Simulation summary

| compound | space group | method | formation energy [eV atom⁻¹] | observed |
|---|---|---|---|---|
| hexagonal Ti3Nb2Ge3 | P6_3/mcm, hexagonal | DFT (r2SCAN) | -0.64 | - |
| Tl2ZrSe3 | P21/m | DFT (r2SCAN) | -1.07 | - |
| CsCu5S3 | Pmma | DFT (r2SCAN) | -0.48 | - |
| V2FeSi | Ama2 | DFT (r2SCAN) | -0.41 | - |
| monoclinic CoF3 | C2/c, monoclinic | r2SCAN+U | -2.13 | CoF3 (R-3c): formation enthalpy = -790 kJ/mol (298 K) |
| orthorhombic Sr3Ni7N4 | Immm, orthorhombic | DFT (r2SCAN) | -0.38 | - |
| UMoO5 | Pcca | r2SCAN+U | -2.83 | - |
| rhombohedral Sr3(BO3)2 | R-3c, rhombohedral | DFT (r2SCAN) | -3.10 | - |
| rhombohedral ordered PbTe0.5S0.5 | R-3m, rhombohedral | DFT (r2SCAN) | -0.56 | - |
| Sr2Te3 | P-1 | r2SCAN+rVV10 | -1.51 | - |
| tetragonal Sr2GaTaO6 | I4/m, tetragonal | DFT (r2SCAN) | -3.05 | - |
| cubic Y12Ni6Pb | Im-3, cubic | DFT (r2SCAN) | -0.37 | - |
| rhombohedral Zr4MoC5 | R-3m, rhombohedral | DFT (r2SCAN) | -0.78 | - |
| CuPN2 | I-42d | hybrid DFT (HSE06) | -0.26 | - |
| rhombohedral TlInS2 | R-3m, rhombohedral | DFT (r2SCAN) | -0.70 | - |
| orthorhombic TiRhAs | Pnma, orthorhombic | DFT (r2SCAN) | -0.96 | - |
| monoclinic BaW2O6(SeO3) | P2_1, monoclinic | DFT (r2SCAN) | -2.19 | - |
| orthorhombic CePd2Sn3 | Pbcm, orthorhombic | DFT (r2SCAN) | -0.69 | - |
| Pb6S5 | C2/m | r2SCAN+rVV10 | -0.51 | - |
| orthorhombic ordered HgTe0.75Se0.25 | Pmn2_1, orthorhombic | r2SCAN+rVV10 | -0.17 | - |
| ErPSe4 | P-1 | DFT (r2SCAN) | -0.98 | - |
| Sc4HfN4 | R-3m | DFT (r2SCAN) | -1.91 | - |
| rhombohedral Ba3Rh7B2 | R-3m, rhombohedral | DFT (r2SCAN) | -0.35 | - |
| orthorhombic ZrTa2C3 | Immm, orthorhombic | DFT (r2SCAN) | -0.82 | - |